Simulation summary

HSE06 predicts that NbTaC$_{2}$ (space group P$\bar{6}$m2, #187) (pressure: 5 GPa) has a volume of 10.8 Å³/atom. r2SCAN+rVV10 predicts that VNiCo$_{4}$S$_{8}$ (space group R3m, #160) (+2% (0001) biaxial strain) has a largest spin moment on one atom of 2.188 μB. PET-OMAD-S (machine-learned potential) predicts that Ti$_{2}$BAs (space group Cmcm, #63) has a shear modulus (Hill average) of 95.10 GPa, a Young's modulus (Hill average) of 227.3 GPa, a Poisson's ratio (Hill average) of 0.195, a longitudinal speed of sound in a polycrystal of 6.659 km/s, a transverse speed of sound in a polycrystal of 4.098 km/s and an elastic Debye temperature of 568.1 K. r2SCAN predicts that WTaSi$_{3}$C$_{5}$ (space group P3m1, #156) has a density of states within about 0.2 eV of the Fermi level of 0.211 states/eV per atom. LDA (VWN) gives ZnAu$_{3}$Y$_{4}$ (space group P4/mmm, #123) a density of states within about 0.2 eV of the Fermi level of 0.676 states/eV per atom. PBEsol predicts that FeCr$_{5}$ (space group Cmmm, #65) has a calculated band gap of 0.00 eV. PBEsol predicts that Ga$_{6}$PdBa (space group P4/mmm, #123) has a volume of 19.9 Å³/atom. PBEsol gives ZrHf$_{3}$O$_{8}$ (space group Amm2, #38) (+3% (001) biaxial strain) a volume of 11.5 Å³/atom.